Simulation summary

ordered Cd0.5Zn0.5S (No. 156), (11-20)-oriented surface, 3.9 Å thick film | WC | calculated band gap 2.99 eV